Computed values

double perovskite TaLa2NaO6, (010) biaxial strain, ε = -0.8%; HSE; computed band gap 5.7 eV